First-principles data

freestanding ZrO2 membrane with (110) faces and 8 cation layers, derived from the polar oIII polymorph (Pca2_1), P ∥ c, 3 × (O → 2 F) per face, 37 Å² cell; r2SCAN+rVV10 (remark: not checked against measurements; it may have no barrier to the lower form; only metastable); bulk-normalized polar displacement at the slab center (component along the bulk polarization) 77 %; in-plane cation–anion polar displacement magnitude δ_∥ at the film center 0.223 angstrom; magnitude of the out-of-plane cation–anion polar displacement at the film center 0.005 angstrom
freestanding Hf0.5Zr0.5O2 membrane with (011) faces and 8 cation layers, derived from the polar oIII polymorph (Pca2_1), polarization along the c axis, alternating Hf/Zr layers, coverage of 1 H2O per 37 Å² on each surface; r2SCAN+rVV10 (remark: not checked against measurements; it may have no barrier to the lower form; only metastable); bulk-normalized polar displacement at the slab center (component along the bulk polarization) 64 %; in-plane cation–anion polar displacement magnitude δ_∥ at the film center 0.194 angstrom; polar displacement of cations relative to anions at the film center, toward the positive surface 0.067 angstrom
freestanding HfO2 membrane with (111) faces and 5 cation layers, derived from the polar oIII polymorph (Pca2_1), polar along c, each face carrying 1 HCl per 45 Å² surface cell; r2SCAN+rVV10 (remark: not checked against measurements); bulk-normalized polar displacement at the slab center (component along the bulk polarization) 73 %; in-plane cation–anion polar displacement magnitude δ_∥ at the film center 0.212 angstrom; polar displacement of cations relative to anions at the film center, toward the positive surface 0.066 angstrom